formula & symmetry & system & theory & remark & result \\
\hline
extra Y atom in organosilicate glass (SiCOH) whose bridges are one-quarter CH2 & - & mean over cells' lowest sites & r2SCAN+rVV10 on r2SCAN geometries & not checked against measurements; the glass is a bond-switching model & transition level above valence band (+3/+1) 1.24 eV; transition level above valence band (+1/0) 4.14 eV \\
zinc-blende SiGe & F-43m & Os on Si's site, an ordered alloy, charge 0, atom: Si with 4 Ge at 2.40 to 2.42 Å, 3.9 Å from the defect & r2SCAN ΔSCF & such values missed their lab check; metastable, as the same atoms form a lower defect; one k-point can split like atoms by about 0.3 eV; the frozen core may make Si's shifts 10 to 20% too large & core-level Si 2p binding-energy shift (relative to the perfect crystal) -0.10 eV; initial-state part of the Si 2p shift (relative to the perfect crystal) -0.06 eV; final-state (screening) part of the Si 2p shift (relative to the perfect crystal) -0.04 eV \\
molybdenum mononitride (MoN) & Pnma, #62 & Mg_Mo & RPBE on r2SCAN geometries & not checked against measurements; the perfect host can distort, which makes this less sure & solution energy (against bulk Mg and bulk Mo) -0.70 eV \\
zinc blende gallium monoarsenide & - & Si_As-Si_As, in its lowest form at each charge & HSE & the pair may not be bound & lowest principal value of the elastic dipole (positive if it expands the crystal) (charge -2, Fermi level at the valence band top) -0.3 eV; middle principal value of the elastic dipole (positive if it expands the crystal) (charge -2, Fermi level at the valence band top) -0.1 eV; highest principal value of the elastic dipole (positive if it expands the crystal) (charge -2, Fermi level at the valence band top) -0.1 eV \\